Simulation summary

amorphous HfO2 surface with 6.7 F atoms per nm², tricarbonyl(trimethylenemethane)ruthenium adsorbed, 1.19 nm² cell / r2SCAN+rVV10 (remark: one patch of a glass that a learned potential made; the slab has a lower form) / change in the cell's dipole moment on adsorption (positive if its positive end points outward): 0.36 e Å / zero-point correction to the adsorption energy: 0.03 eV / harmonic entropy of adsorption (250 °C, 1 bar): -186 J/(mol K)